crystal; case; theory; remark; result
clean (0001) surface of cobalt; "tetrakis(dimethylamido)hafnium adsorbed on a full inhibitor layer of bis(dimethylamino)dimethylsilane (bound by SiMe2(NMe2)2 → SiC6H17N2* + ½ H2; 0.7 per nm²), supercell area 1.47 nm², p_gas = 10 Pa"; transition-state theory on r²SCAN+rVV10; "not checked against measurements; the inhibitors move aside, over an unknown barrier; with estimated vibrations"; log10 of the equilibrium fractional coverage by the intact molecule at 250 °C, ignoring reactions -1.2
amorphous Al2O3 with 7.2 OH groups/nm²; O atom (bonded to H and C, and to Al of the surface) of intact adsorbed iPrOH, areal coverage of 0.90 per square nanometer; HSE06 ΔSCF on r²SCAN+rVV10 geometries; "not checked against measurements; one small patch, and a learned potential made the glass; the surface is metastable, as it has a lower form"; core-level O 1s binding-energy shift (relative to O bonded to H and C in gaseous iPrOH) 0.98 eV
abstraction reaction MoOCl4 + SiCl3 → MoOCl3 + SiCl4 in the gas phase; -; collision theory for hard spheres 5 Å across; "not checked against measurements; no saddle was found, and the real rate may be far lower"; "upper-bound log₁₀[k∞(100 °C)/(cm³ molec⁻¹ s⁻¹)] -9.6; upper-bound log₁₀[k∞(200 °C)/(cm³ molec⁻¹ s⁻¹)] -9.6; upper-bound log₁₀[k∞(300 °C)/(cm³ molec⁻¹ s⁻¹)] -9.5; upper-bound log₁₀[k∞(400 °C)/(cm³ molec⁻¹ s⁻¹)] -9.5"
w-Al0.67Sc0.33N:Ga with Ga at 8.33% of cation sites; (0001)-oriented film at +2% biaxial strain, single Al28Sc16Ga4N48 special quasirandom structure; r2SCAN meta-GGA; not checked against measurements; "ε⊥(0) relative to c at fixed strain 9.96; clamped static relative permittivity along the c axis 15.01"
calcium-doped HfO2 in the polar Pca2_1 phase, Ca on 3.12% of cation sites with compensating V_O on 1.56% of O sites; biaxially strained (-1%) (001) film, single Hf31CaO63 SQS, coherent polarization reversal by exchange of the polar and nonpolar spacer layers; HSE06 on r²SCAN+rVV10 geometries; -; calculated band-gap energy (at the transition state) 5.6 eV
gas-phase reaction HfI4 + SiH(NH2)3 → HfHI3 + SiI(NH2)3; "second reactant: a molecular model of a hydride on nitride; surface modeled: silicon nitride"; CCSD(T)//ωB97X-D3(BJ); not checked against measurements; enthalpy change of the reaction at 298 K 100.9 kJ mol⁻¹
amorphous HfO2 with 6.7 OH/nm²; "HfCl4 adsorbed on a full inhibitor layer of benzenethiol (bound by PhSH + OH* → C6H5S* + H2O; 4.2 per nm²), less one molecule per cell,, supercell area 1.19 nm², p_gas = 10 Pa"; transition-state theory on r²SCAN+rVV10; "not checked against measurements; one patch of a glass that a learned potential made; with estimated vibrations"; log10 of the equilibrium fractional coverage by the intact molecule at 250 °C, ignoring reactions -2.6
low-density non-crystalline InGaZnO4 (mass density 5.53 g/cm³); "O atom (bonded to 3 In and 1 Zn; 3.68 Å from the defect) at interstitial H (charge -1; as a hydroxyl; nearest metals Ga at 2.4 Å, In at 2.6 Å, In at 2.8 Å, Ga at 2.8 Å and In at 2.8 Å)"; HSE06 on r²SCAN geometries; "such values missed their lab check; a learned potential made the glass; the structure isn't a minimum in HSE06; metals trap two of the electrons, and in HSE06 such forms are almost never as stable as charge +1; includes a lasting rearrangement of the glass; the sign means little, as η is near 1"; electric quadrupole coupling constant C_Q of the O-17 nucleus -4.05 MHz
bare monoclinic ZrO2(-111); "F atom (in F5W; bonded to W; 2.6 Å above the adsorbate-free surface's top heavy atom; one of 2 alike) of reacted WF6 (split into F5W (on O and Zr) and F (on Zr)), coverage 0.75 per nm²"; r²SCAN ΔSCF on r²SCAN+rVV10 geometries; "not checked against measurements; other products may be lower"; "ΔEB(F 1s) relative to W-bonded F in WF6 gas -3.68 eV; ΔBE_initial(F 1s) vs. F bonded to W in WF6(g) -2.19 eV; screening contribution to the F 1s binding energy shift with respect to F bound to W in gaseous WF6 -1.49 eV"
monolayer NbOBr2 (NbOI2 type); at -2% strain along the metal-oxygen chain axis with the other axis held, in a form with no polar shift, on the polar form's lattice; DFT (PBEsol); "not checked against measurements; it has no polar well"; E_tot − E_tot(polar) 0.0 meV per 8-atom cell
gaseous Zn(O2CH)2; name: bis(formato)zinc; binary-encounter-Bethe (BEB) theory on Hartree-Fock orbitals with an ωB97M-V threshold; not checked against measurements; "total electron-impact ionization cross section at 100 eV 10.9 Å²; total electron-impact ionization cross section at 200 eV 9.83 Å²; total electron-impact ionization cross section at 500 eV 6.51 Å²; total electron-impact ionization cross section at 1000 eV 4.18 Å²"
Cl at the coincidence interface of Ru(0001) with β-Si3N4(0001); 1 solute per 1.58 nm², 25:3 surface unit cell match, twist angle 30°, Si3N4 strain 2.6% and 2.6%; DFT (PBEsol); "the same calculation in r2SCAN missed its lab check; an idealized interface, with no sites tried inside the Si3N4; includes a transfer of charge that parted faces wouldn't have"; Rice-Wang change in cleavage work per impurity atom (negative when embrittling), impurity left on the Si3N4 side of the cleaved interface -2.91 eV